| Compound | Space group | Method | Remark | Energy relative to the composition-weighted average of AgAuP₂O₄ and AgAuAs₂O₄ in their Pm forms [meV per atom] |
|---|---|---|---|---|
| Ag2Au2As3PO8 | Pm | OFR2 | doubtful: it includes the strain energy of another functional's geometry | 5.302 |
| Ag2Au2AsP3O8 | Pm | r²SCAN+D3(BJ) | - | 15.92 |